First-principles data

Tl2CdSe2 (#122) / r²SCAN+rVV10 / calculated band gap 1.05 eV
Cs14Zr7AsF39 (#143) / DFT (r2SCAN) / density 4.36 g/cm³ / energy above competing phases 22 meV/atom / cohesive energy 4.98 eV/atom
BaTa2S4 (P212121) / r²SCAN+rVV10 / density 6.82 g/cm³ / cohesive energy 6.10 eV/atom
rock-salt CaSe (Fm-3m) / DFT (PBEsol) / mean linear thermal expansion at 300 K in the full quasi-harmonic approximation by PBEsol 15.9 10⁻⁶/K / share of the other modes' expansion at 300 K that stiffening modes cancel, by PBEsol 0.0 %